With optB88-vdW, we obtain for Lu<sub>2</sub>S<sub>2</sub>Te (Immm) a hole mass (harmonic mean over directions) of 0.317 m_e.

Calculations on Na<sub>3</sub>SrCa<sub>2</sub>AsSb<sub>2</sub> (Amm2) with PBEsol yield a hole mass (harmonic mean over directions) of 0.247 m_e, a shear modulus (Hill average) of 25.22 GPa, a Young's modulus (Hill average) of 61.04 GPa, a highest zone-centre vibration of the computed cell of 221.8 cm⁻¹, an energy of mixing from Na3Sr3AsSb2 and Na3Ca3AsSb2 in the P-62m structure of 1.465 meV/atom and a Poisson's ratio (Hill average) of 0.210.

Calculations on Sn<sub>3</sub>S<sub>5</sub>Te (P31m) with vdW-DF-C09 (remark: doubtful: it relaxed to a cell whose proportions differ from the given one's by over 8%) yield a hole mass (harmonic mean over directions) of 0.548 m_e.

With MVS, we obtain for Tl<sub>3</sub>H<sub>2</sub>F (I4/mmm) (remark: doubtful) a hole mass (harmonic mean over directions) of 0.757 m_e.

With AK13, we obtain for AgCdInSe<sub>3</sub> (Cm) (remark: doubtful) a hole mass (harmonic mean over directions) of 0.949 m_e.

With TASK, we obtain for LiVCoAl (F-43m) a hole mass (harmonic mean over directions) of 0.396 m_e.

With r2SCAN, we obtain for BaSr<sub>3</sub>AsSe<sub>2</sub>I (Pm) a hole mass (harmonic mean over directions) of 0.534 m_e, a highest zone-centre vibration of the computed cell of 158.9 cm⁻¹ and an energy of mixing from Ba4AsSe2I and Sr4AsSe2I in the P2/m structure of 8.245 meV/atom.

Calculations on Ba<sub>5</sub>Sb<sub>2</sub>OSe (P4/mmm) with r2SCAN yield a hole mass (harmonic mean over directions) of 0.287 m_e.

Calculations on Ga<sub>4</sub>AlSb<sub>4</sub>As (I-4m2) with r2SCAN yield a hole mass (harmonic mean over directions) of 0.092 m_e.

Calculations on RbSnH2 (C2) with BEEF-vdW (remark: doubtful) yield a hole mass (harmonic mean over directions) of 1.372 m_e.

Calculations on Hf<sub>2</sub>GeS<sub>4</sub>Se<sub>2</sub> (Cm) with r²SCAN+D3(BJ) yield a hole mass (harmonic mean over directions) of 0.370 m_e.

With PBEsol, we obtain for SrCdSn<sub>2</sub>O<sub>6</sub> (R3) a hole mass (harmonic mean over directions) of 2.379 m_e, a shear modulus (Hill average) of 70.09 GPa, a Young's modulus (Hill average) of 182.1 GPa, an elastic constant C11 of 278.0 GPa and an elastic constant C12 of 127.2 GPa.

Calculations on Rb<sub>3</sub>KTe<sub>2</sub> (P-4m2) with r2SCAN (remark: doubtful) yield a hole mass (harmonic mean over directions) of 2.535 m_e.

With PBEsol, we obtain for Rb<sub>2</sub>BaCd<sub>2</sub>O<sub>4</sub> (C2/m) (remark: doubtful) a hole mass (harmonic mean over directions) of 2.033 m_e.

Calculations on monoclinic Al2SSeTe (Cm, monoclinic) with PBEsol yield a hole mass (harmonic mean over directions) of 0.679 m_e, a shear modulus (Hill average) of 17.79 GPa, a Young's modulus (Hill average) of 44.19 GPa, a Poisson's ratio (Hill average) of 0.242 and a longitudinal speed of sound in a polycrystal of 3.730 km/s.

Calculations on KClF<sub>2</sub> (P6<sub>3</sub>/mmc) with PBEsol (remark: doubtful) yield a hole mass (harmonic mean over directions) of 3.264 m_e.